DFT results

formula; symmetry; system; method; remark; result
fluorinated bixbyite In2O3(111), with 3.4 bridging F per nm²; -; etch step *InF2 + *O + HF(g) + HF(g) → *InF2-F + *O-H + HF(g) (HF splitting its H-F bond over InF2 and O, with a second HF as the proton's relay), 1.78 nm² cell; rev-vdW-DF2//r2SCAN+rVV10; not checked against measurements; "coadsorption energy E_coads of both reactant molecules (negative = bound) -1.46 eV; net energy change from isolated reactants to isolated products -0.85 eV; reaction energy before product desorption (relative to isolated reactants) -1.51 eV; E_des of the gaseous product 0.66 eV"
Pt; Fm-3m; free-standing 0.58 nm diameter [111] nanowire, 12 atoms per unit cell; PBEsol; -; "fractional coordination loss 1 − ⟨Z⟩/Z_bulk of the ideal cut (neighbors within 3.32 Å) 46 %; fraction of atoms with CN < CN_bulk in the ideal bulk-truncated structure 100 %"
amorphous HfO2 surface with an OH density of 6.7 nm⁻²; -; "reaction Hf(NMe2)4 → HfC8H24N4(H)* (in which the surface's O-H bond parts, with what it took from the surface in brackets; Hf(NMe2)4 = tetrakis(dimethylamido)hafnium), 1.19 nm² supercell, gas pressure 10 Pa"; transition-state theory on rev-vdW-DF2//r2SCAN+rVV10; "this method missed its lab check on sticking probabilities; from a constrained structure, not a true saddle; includes a rearrangement of the surface; one patch of a glass that a learned potential made; the product can fall back, so it assumes a further step that takes 1 s; with estimated vibrations"; "log₁₀ of the net reaction rate per surface site (s⁻¹) at 150 °C, side reactions ignored 4.1; log₁₀ of the net reaction rate per surface site (s⁻¹) at 250 °C, side reactions ignored 1.4; log₁₀ of the net reaction rate per surface site (s⁻¹) at 350 °C, side reactions ignored -2.2; log₁₀ of the net reaction rate per surface site (s⁻¹) at 450 °C, side reactions ignored -4.7"
MnP-type NiSi(010) / 4 atomic planes of hcp Ru(0001) / MnP-type NiSi(010) junction; -; bottom/middle/top, surface cell ratio 3:13:3, ε_max = 2.8%, in-plane rotation of close-packed rows between adjacent crystals 3° (lower interface), 3° (upper interface); r²SCAN; "an idealized interface; a lower structure may exist"; "interlayer spacing (between the lower NiSi and the Ru) 2.07 Å; shortest Si–Ru distance across the interface between the lower NiSi and the Ru layer 2.36 angstrom; shortest Ni–Ru distance across the interface between the lower NiSi and the Ru layer 2.46 angstrom"
gas-phase formation of Rh(HCOO)(CO)2 and CH3CHCH2 from Rh(CH2CHCH2)(CO)2 and HCOOH by protonolysis; -; -; r2SCAN-D4//ωB97X-D3(BJ); "the same calculation in ωB97M-V missed its lab check on activation energies; part of the path wasn't followed, so the barrier may be higher"; enthalpic barrier at 298 K from infinitely separated reactants along the singlet reaction path 37.9 kJ mol⁻¹
low-density a-InGaZnO4 (ρ = 4.75 g/cm³); -; "O atom (bonded to 2 In and 1 Zn; 3.60 Å from the defect) at interstitial H (charge +1; as a hydroxyl; nearest metals In at 2.8 Å, In at 2.8 Å, Ga at 2.8 Å, In at 2.9 Å and Ga at 2.9 Å)"; r²SCAN; "such values missed their lab check; a learned potential made the glass"; "¹⁷O quadrupolar coupling constant C_Q 5.16 MHz; asymmetry parameter of the nuclear quadrupole interaction 0.37"
pair of neutral Y and Pd atoms in vacuum; -; lowest-lying state found, measured from the free-atom dissociation limit; scalar-relativistic LDA; not checked against measurements; "interaction potential at an internuclear distance of 0.3 Å 10637.1 eV; interaction potential at an internuclear distance of 0.35 Å 7246.4 eV; interaction potential at an internuclear distance of 0.4 Å 5117.5 eV; interaction potential at an internuclear distance of 0.45 Å 3593.2 eV; interaction potential at an internuclear distance of 0.5 Å 2597.1 eV; interaction potential at an internuclear distance of 0.6 Å 1469.4 eV"
a Si vacancy near the interface of SiO2 on the polar faces of 4H-SiC; -; 5.8 Å into the 4H-SiC from interface 1, the Si face, (0001), of 4H-SiC against SiO2, at a site bonded to 4 C; HISS; "one site in one model; the defect moves or rebonds away from this site; the same calculation in HSE06 missed its lab check"; "E(+2/+1) − EV in terms of the 4H-SiC valence band edge 1.52 eV; E(+1/0) − EV in terms of the 4H-SiC valence band edge 2.27 eV; E(0/-2) − EV in terms of the 4H-SiC valence band edge 2.69 eV"
V_O near the a-Al2O3/a-In3GaZn2O8 interface; -; 2.6 Å into the amorphous In3GaZn2O8 from interface 1, total charge 0, reaction: the O vacancy + H2 → 2 H on its cations; HISS; "one path at one site in one model; the reactants have a lower arrangement; not checked against measurements"; "Ea,fwd 0.18 eV; reaction energy, ΔE -0.99 eV"
interstitial F in amorphous In-Ga-O with an In/Ga atomic ratio of 2/1; -; site where it relaxes to a fluoride ion in the -1 charge state, d(F–In) = 2.09, 2.40, 2.41 Å, EF = EC, μ_F = ½E(F2); HISS; "a learned potential made the glass; not checked against measurements; one site in one model; includes a lasting rearrangement of the glass"; formation energy in charge state -1 -4.04 eV
amorphous Ga-Zn oxide (Ga:Zn = 1:1); -; O atom (bonded to 1 Ga and 3 Zn at 1.91 to 2.19 Å), defect-free, quenched sample 2; LAK on r2SCAN geometries; "such values missed their lab check; a learned potential made the glass"; ¹⁷O quadrupolar coupling constant C_Q 4.42 MHz
a parallel bilayer of MoSe2 on WSe2 in AbA BcB stacking; -; sites lettered from the bottom, anions in capitals, strained to a common lattice, doped by two symmetric gates, carriers at 300 K, atoms held fixed, steps are vacuum above minus below, each extrapolated to the plane midway between the outermost atoms; rev-vdW-DF2 with spin-orbit coupling; the same calculation in r2SCAN+rVV10 missed its lab check; step in electrostatic potential with 3×10¹³ excess electrons per cm² -120.5 mV